Q: What does TM give for LuPdCuSn (space group F-43m)?
A: The E_form is -0.66 eV atom⁻¹.

Task: estimate the DFT (LDA) result for Cs₂RbK₃TeS₂Se₃ (space group P1).
Answer: E_form -1.07 eV atom⁻¹

Q: What does r2SCAN+D3(BJ) give for Hf₂TiSe₄S₂ (space group P-1)?
A: The E_form is -1.56 eV atom⁻¹.

Q: What does vdW-DF3-opt1 give for Mg₂ScZrAu₂Ag₂ (space group P-4m2) (remark: doubtful: it includes the strain energy of another functional's geometry)?
A: The E_form is -0.50 eV atom⁻¹.